Simulation summary

When an ordered monolayer of the carboxylic acid C13H26O2 (R-COOH → RCOO* + ½ H2, R = dodecyl) on bare Cu(100) surface (areal density 3.94 nm⁻², 1-molecule supercell) is calculated with optB88-vdW on rev-vdW-DF2 geometries (remark: not checked against measurements; noisy by about 0.05 eV), the substrate work function before coating is 4.84 eV.